Simulation summary

| Compound | Symmetry | System | lab value | Method | Remark | Result |
|---|---|---|---|---|---|---|
| chalcopyrite AgAlSe2 | - | (110) surface plane, slab thickness = 8.4 Å | - | LDA | - | E_vac − E_CBM 4.08 eV |
| bcc Fe | - | (111) surface plane, slab thickness = 8.9 Å | - | PBEsol | - | total magnetic moment per atom 2.40 μ_B/atom |
| B33 ZrNi | Cmcm | (001) surface, 6.0 Å film | bulk ZrNi (CrB type, Cmcm): band gap 0 eV (a metal, no gap) | PBE | - | calculated E_g 0.00 eV |
| W2MoSi6 (tungsten molybdenum silicide) | #12 | - | - | SevenNet-0 (machine-learned potential) | - | bulk modulus K 215 GPa |
| Hf3ZrSe6S2 | - | free-standing 2D crystal | - | r²SCAN | - | E_vac − E_CBM 5.08 eV |
| Ti2NbN3 (titanium niobium nitride) | #139 | (001) surface plane, slab thickness = 19.2 Å | - | PBE | - | calculated E_g 0.00 eV |
| Si2CGe | #160 | (11-20) surface plane, slab thickness = 10.1 Å | - | PBEsol | - | electronic DOS in a window of about ±0.2 eV centered on the Fermi energy 0.304 states/eV per atom |
| CoPtAgAl | F-43m | (110) surface, 8.6 Å film | - | r²SCAN | doubtful | total magnetic moment per atom 0.41 μ_B/atom |
| MgMnN2 | I-42d | (110) surface, 4.8 Å film | - | RPBE | doubtful | work function Φ 3.66 eV |
| Ca2SnO4 (calcium tin oxide) | #55 | - | - | PBEsol | - | E_f -2.57 eV per atom |
| intermetallic Zr2Zn | #139 | (100) surface plane, slab thickness = 4.9 Å | - | LDA | - | electronic DOS in a window of about ±0.2 eV centered on the Fermi energy 1.250 states/eV per atom |
| CdInGaO4 | Imma | - | - | LDA | doubtful: it includes the strain energy of another functional's geometry | energy relative to the composition-weighted average of CdIn2O4 and CdGa2O4 in their Fd-3m forms 16.97 meV per atom |
| intermetallic Fe2Ni | #164 | (10-11) surface plane, slab thickness = 7.9 Å | - | PBE | doubtful: it includes the strain energy of another functional's geometry | E_surf 2.28 J/m2 |
| GaAlO3 | - | (100) film, about 12 Å thick (on the ordered crystal's own axes), with Sc for the outermost Al | - | PBEsol | - | mean NN distance 1.855 Å; vertical distance between the top and bottom atoms 10.22 Å; substituent–host NN distance in the slab 2.014 Å |
| MgO (magnesium oxide) | #225 | - | a = 4.216 Å, density 3.58 g/cm³ (Irtran 5) | r²SCAN | - | unit cell dimension a 4.195 Å; density 3.627 g/cm3; mean NN distance 2.097 Å; mean nearest-neighbour (NN) distance of magnesium for a coordination number of 6 2.097 Å |
| CuInSTe | R3m | (11-20) surface, 4.2 Å film | - | PBEsol | - | mean NN distance 2.379 Å; slab thickness between the outermost nuclei 2.997 Å; shortest nearest-neighbor distance 2.278 Å |
| CoCuO4 (cobalt copper oxide) | #65 | - | - | PBE | doubtful | volume 9.8 Å3/atom |
| ZrSn2S6 (zirconium tin sulfide) | - | free-standing 2D crystal | - | HSE06@PBE | - | ionisation energy 7.51 eV |
| TiGeSi | #43 | (110) surface plane, slab thickness = 4.2 Å | - | PBEsol | - | work function Φ 4.53 eV |
| SnO2 (tin oxide) | #137 | (100) surface plane, slab thickness = 7.2 Å | SnO2 (P42/mnm): ionisation energy 7.9 eV | r²SCAN | - | ionisation energy 7.04 eV |
| GePtS2Se2 | - | I on the Se site in a sheet, substitution level 1/12 | - | PBE | doubtful: it includes the strain energy of another functional's geometry | substitutional energy 0.59 eV |
| ZnSiN2 | R3m | (11-20) surface, 7.6 Å film | - | PBE | - | E_vac − E_CBM 4.32 eV |
| CrCo3O8 (chromium cobalt oxide) | #166 | free-standing 2D crystal, 1 layer thick | - | LDA | - | calculated E_g 0.00 eV |
| Ga2TeS | - | sheet | - | PBE | doubtful | ionisation energy 5.56 eV |
| NiAs-type ZrTe | - | Br on the Te site, substitution level 1/18 | - | PBE | - | substitutional energy 0.85 eV |
| TiTaC2 (titanium tantalum carbide) | #166 | (11-20) surface plane, slab thickness = 4.6 Å | - | PET-OMAD-S (machine-learned potential) | - | E_surf 3.99 J/m2 |
| Ge5C | #119 | In on the C site, substitution level 1/5 | - | r²SCAN | - | electronic DOS in a window of about ±0.4 eV centered on the Fermi energy 0.123 states/eV per atom |
| In2Al3As5 (indium aluminum arsenide) | #44 | (100) surface plane, slab thickness = 8.3 Å | - | PBE0@PBE | - | calculated E_g 2.39 eV |
| AgCu3O2 (silver copper oxide) | #64 | (110) surface plane, slab thickness = 8.7 Å | - | LDA | - | mean NN distance 1.882 Å; slab thickness between the outermost nuclei 7.378 Å; shortest nearest-neighbor distance 1.774 Å |
| InGa4P3As2 | #160 | (11-20) surface plane, slab thickness = 7.9 Å | - | PBE | doubtful: it includes the strain energy of another functional's geometry | E_surf 0.59 J/m2 |
| Bi2Nb2Te3Se5 | Pm | - | - | HSE06 | doubtful: the step to a band edge, which was taken from another method's bands, may not hold here | calculated E_g 0.00 eV |
| Sr2RuNbO6 (strontium ruthenium niobium oxide) | #87 | - | - | PBE | - | electronic DOS in a window of about ±0.4 eV centered on the Fermi energy 0.289 states/eV per atom; electron spin polarization in an energy window around E_F -59.38 %; maximum local spin moment 0.794 Bohr magnetons |